DFT results

Compound  Symmetry  Theory  Remark  K0 [GPa]
LiInSb  P-3m1  PET-OMat-S (machine-learned potential)  -  30
BaIrCuZn  R3m  PBEsol  -  70
cubic SrCaGe  No. 216  HSE06  -  34
Hg3ZnSeTe3  Pmm2  GAM  -  30
tetragonal CuInSiTe4  No. 82  MACE-MPA-0 (machine-learned potential)  -  27
monoclinic Au2MgSiO4  No. 12  MACE-MPA-0+D3(BJ) (machine-learned potential)  -  160
In4GaN5  I-4  PET-MAD-S 1.6 (machine-learned potential)  -  147
trigonal BaOsRuO6  No. 149  MACE-MPA-0 (machine-learned potential)  -  88
rhombohedral SnSiO3  No. 148  LDA  doubtful: it relaxed to a cell whose proportions differ from the given one's by over 8%  59
hexagonal Sc3Ir2Sn3  No. 189  PET-OMat-S (machine-learned potential)  -  101
hexagonal BaAuIn  No. 187  PET-MAD-S 1.6 (machine-learned potential)  -  41
Ga7AsSb6  R3m  PBEsol  -  54
Zr6Al2GaN3  C2/m  SevenNet-0 (machine-learned potential)  -  139
Mg2NiO3  Immm  PBEsol  -  176
tetragonal In2AlP2As  No. 119  GFN1-xTB (tight binding)  -  66
Cs2SCl4Br2  I4/mmm  PBEsol  -  12
tetragonal Ta2Ni4Al3Ge3  No. 139  PBEsol  -  170
Cd2As3P  C2  PET-MAD-S 1.6 (machine-learned potential)  -  42
AgInSb  P4/nmm  PBEsol  -  66
In5Ga2Sb3As4  R3m  PET-OMAD-S (machine-learned potential)  -  49
monoclinic Pb2ZnO2I2  No. 12  rVV10  -  37
tetragonal SrZn2InGa  No. 107  PBEsol  -  55
tetragonal Sc4La  No. 87  PBEsol  -  48
monoclinic Sr2CaSnSe4  No. 10  PBEsol  -  49